Calculated properties

otherwise H-covered Si(001)-(2×1) with SB steps (nonrebonded), reaction CH3* + H* → CH4(g) (recombinative desorption) at two neighbouring atoms of a step's edge (Ge-CH3 and Ge-H), 4.73 nm² cell
functional: r2SCAN+rVV10
remark: a state with two lone dangling bonds may have a lower, spin-polarized form; its electronic state is in doubt
ZPE correction to the reaction energy, with separated products as the final state: 0.01 eV

amorphous Al2SiO5 network, reaction Si-O + HF → Si-F + H-O of one molecule with one Si-O bond, at one 1.58 Å bond picked for a low transition state, with the attacked Si bonded to 4 O, and the leaving O to 1 Si and 1 Al at an angle of 142° to the bond
functional: r2SCAN+rVV10
remark: a learned potential made the glass; other bonds change too; the attacked bond doesn't fully break
zero-point energy correction to the reaction energy (relative to the free gas and the empty glass): 0.07 eV

fluorinated monoclinic ZrO2(-111), with 18.0 F per nm², etch step *ZrF5 + HF(g) → *ZrF5-F + H (on 1 O) (HF splitting its H-F bond), 1.33 nm² cell
functional: r2SCAN+rVV10
remark: a surface atom is also pulled from its site; the surface is metastable, as it has a lower form
ZPE correction to the reaction energy (separated reactants → product): 0.13 eV

Nb(110) with 3.3 Cl per nm² on its terrace, etch step *NbCl3 + *Cl → NbCl4(g) (the Nb is an adatom, and takes Cl from the terrace), 1.23 nm² cell
functional: r2SCAN+rVV10
remark: the open-shell product is less sure
ZPE correction to ΔEr to the separated products: -0.03 eV

Si(111) terminated with one H per outermost Si atom, etch step (*Si)2SiF2 + H2O2(g) → (*Si)SiF2(OH) + *Si(OH) (H2O2 breaking the Si-Si back bond; once the site has reacted with 1 HF), 1.15 nm² cell
functional: r2SCAN+rVV10
zero-point energy correction to the reaction energy, from separated reactants to product: 0.08 eV

bare Al(111) facet, reaction SiMe3* → SiMe2* + Me* (further dissociation; following SiMe3(NMe2) → SiMe3* + NMe2*; the grafted Si is bonded to one Al of the surface), 1.10 nm² cell
functional: r2SCAN+rVV10
remark: the initial surface has a lower form
zero-point correction to ΔE_rxn: -0.03 eV

amorphous Hf2Si2O5N2 network, reaction Si-N + HF → Si-F + H-N of one molecule with one Si-N bond, at one 1.71 Å bond picked for a low transition state, with the attacked Si bonded to 1 O and 3 N, and the leaving N to 1 Si and 2 Hf at angles of 122° and 130° to the bond
functional: r2SCAN+rVV10
remark: a learned potential made the glass; the molecule splits at another bond first; the attacked bond doesn't fully break
zero-point energy correction to the reaction energy (relative to the free gas and the empty glass): 0.12 eV

fluorinated α-Al2O3(0001), with 15.3 bridging F per nm², etch step *AlF3 + *O + HF(g) + HF(g) → *AlF3-F + *O-H + HF(g) (HF splitting its H-F bond over AlF3 and O, with a second HF as the proton's relay), 1.37 nm² cell
functional: r2SCAN+rVV10
remark: a surface atom is also pulled from its site
ΔE_ZPE for the reaction, from isolated reactants to isolated products: 0.12 eV